At the Meep, on r2SCAN with the gap of HSE06 level, Ir₈V₃NbSc₄Sb₈ in P-4 shows a wire-grid PER at 365 nm of 58.6 dB and a wire-grid transmission for the passed polarisation at 365 nm of 58 %.
At the DFT (r2SCAN) level, ScYTe₂SeS in P-1 shows a formation enthalpy of -1.58 eV/atom.
According to r2SCAN, from the Fermi surface, AlCu₃Ti in Cmcm has a mean free-carrier plasma frequency ωpl of 3.91 eV.
At the DFT (r2SCAN) level, Pt₃Ni₃Co₂Fe in C2 shows a volumetric mass density of 13.77 g/cm3, an energy of cohesion of 5.16 eV/atom and an electronic DOS g(EF) of 0.719 per eV per atom.
At the r2SCAN+U level, Mo₃IrLiO₈ in P6₃mc shows a bulk modulus K of 193 GPa.
According to DFT (PBEsol), WRu3 in P63/mmc has a PBEsol orientation-averaged coefficient of linear thermal expansion α at 300 K in the full quasiharmonic approximation of 6.6 10⁻⁶/K and a degree of cancellation of the positive part of the thermal expansion by negative-γ phonon modes at 300 K with the PBEsol functional of 0.00 %.
At the the Bethe-Salpeter equation for an X-ray absorption spectrum (on r2SCAN's bands) level, Ga₃N₂O₂F₁₁ in C2/m shows a X-ray absorption cross section at the first maximum of the nitrogen K edge from the Bethe–Salpeter equation of 16.09 Mb.
According to hybrid DFT (HSE06), Ga₄BaTe₇ in Pmn2₁ has a calculated direct band gap of 1.64 eV and a calculated Eg (with SOC) of 1.40 eV.
According to Boltzmann equation in PET-MAD, on a structure that the potential relaxed and DFT didn't, 3R-copper aluminum oxide (temperature: 300, grain: 20) has an average lattice thermal conductivity at 300 K for a grain size of 20 nm (BTE, machine-learning potential) of 16.20 W m⁻¹ K⁻¹.
At the Boltzmann equation in the hybrid HSE06, with V's mass set to 180.9 level, VCu₂LiS₄ in P-42m (temperature: 300, mass of: V, mass: 180.9) shows a wave-like tunneling fraction of κL at 300 K from the HSE06 Boltzmann transport equation with one element's atomic mass altered of 1.09 %, a Γ_4ph/Γ_total of heat-carrying modes (300 K, BTE, HSE06, modified mass for one element) of 16.0 %, a phonon mean free path at 50% cumulative lattice thermal conductivity at 300 K (BTE, HSE06, one element's mass changed) of 103.0 nm, a κ_lat(300 K) along the a axis from the BTE with HSE06 force constants and mass substitution on one element of 9.34 W m⁻¹ K⁻¹, a lattice thermal conductivity along the b axis at 300 K from the Boltzmann transport equation in HSE06 with the atomic mass of one element changed of 9.34 W m⁻¹ K⁻¹ and a c-axis lattice thermal conductivity κl at T = 300 K from Boltzmann transport with the HSE06 hybrid functional and a modified mass for one element of 3.19 W m⁻¹ K⁻¹.
According to DFT (r2SCAN), lithium azide in Pa-3 has a formation enthalpy of -0.12 eV/atom. As measured, LiN3 (C2/m) has a formation enthalpy of 2.6 kcal/mol (298 K).
At the r2SCAN+U level, ScCrB₂O₆ in R-3 shows an elastic shear modulus of 101 GPa and an E-modulus of 257 GPa.
According to DFT (r2SCAN), Pt₆Ca₂B in Fm-3m has a volumetric mass density of 14.61 g/cm3, an energy of cohesion of 5.75 eV/atom and an electronic DOS g(EF) of 0.45 per eV per atom.
According to an optimally tuned hybrid (PBE-based, with a spin-orbit correction), Cu2CdSiS4 in Pmn21 has a calculated Eg^dir − Eg (optimally tuned hybrid) of 0.00 eV.
At the DFT (r2SCAN) level, Sc₃CCl₃ in I4₁32 shows a cell volume per atom of 17.9 A^3/atom.
According to DFT (r2SCAN), BSO4F in R3 has a bulk modulus K of 29 GPa.